DFT results

DFT-r2SCAN run on (101̄0) BaGdZn₃GaO₇ surface [P6₃mc], a half-occupied layer of O termination above BaGdZn finished: surface energy = 1.18 J/m^2
PBE0 run on monoclinic HfO₂, Cu interstitial next to a substitutional S impurity at the O site (remark: a level of S_O–Cu_i may be missing) finished: ε(4+/2+) − Ev = 1.89 eV, ε(2+/+) − Ev = 2.50 eV, ε(+/−) − Ev = 5.16 eV
DD-RSH-CAM run on SrMgP₃O₂N₅ [P2₁/c], O monovacancy, Wyckoff position 4e at (0.28, 0.55, 0.45) finished: ε(2+/0) − Ev = 2.30 eV, Ec − ε(2+/0) = 4.64 eV
DFT-HSE06 run on aluminum arsenide AlAs, Cuᵢ diffusion, +1 charge state finished: migration energy (Em) for three-dimensional transport = 0.33 eV